Simulation summary

Crystal & Space group & Functional & E − E(R3m) [meV/atom] \\
\hline
6H-SiC & P6₃mc, hexagonal & DFT-PBEsol & -0.26 \\